Calculated properties

With r²SCAN, we obtain for Mg diffusion in bulk fcc Cu (remark: this method missed its lab check) a diffusion activation energy Q, including any defect formation of 1.79 eV.
Calculations on one H2 molecule in Y2Si2O7 in non-crystalline form (at one cell's bottleneck, in a ring of 2 Y, 3 Si and 5 O atoms, centred 1.72 Å from the nearest atom of the undisturbed glass, closest contact H to O 2.18 Å, at the transition state) with r²SCAN+rVV10 (remark: a learned potential made the glass) yield a rigid-host harmonic ω_max of the guest of 4420 cm-1, a 2nd highest harmonic eigenfrequency of the guest with the glass immobilised of 1010 cm-1, a harmonic vibrational frequency of the guest's 3rd highest mode with the glass atoms frozen of 660 cm-1, a guest harm. vib. freq. (4th highest, glass fixed) of 630 cm-1 and a guest harm. vib. freq. (5th highest, glass fixed) of 350 cm-1.
With PBEsol on HSE06 geometries, we obtain for a Mn dopant on a Si site (Mn_{Si}) in 3C-SiC (F-43m, no. 216) (3C polytype, charge -2, spin 5/2, about Td symmetry, nucleus: Si with 4 C at 1.82 to 1.90 Å, 3.08 Å from the atom with the most spin, mean of 12 alike) a ∫(ρ↑ − ρ↓) dV over the atom's Voronoi cell of 0.031 electrons.
With r²SCAN molecular dynamics, we obtain for one impact of a neutral 15 eV Ar atom on clean W(110) dosed with 14.2 F atoms per nm² (impact along the surface normal, b = 1.68 Å relative to F 1.6 Å above the top and b = 1.37 Å relative to F 1.3 Å above the top, slab at 0 K, depths from the host's highest atom, sign negative above it) (remark: one trajectory, not a mean) a ΔE_pot(t = 1.3 fs) of -0.03 eV, a ΔE_pot(t = 8.9 fs) of 0.09 eV, a ΔE_pot(t = 16.6 fs) of 1.14 eV, a ΔE_pot(t = 26.2 fs) of 4.74 eV, a ΔE_pot(t = 40.2 fs) of 8.59 eV and a ΔE_pot(t = 57.2 fs) of 8.94 eV.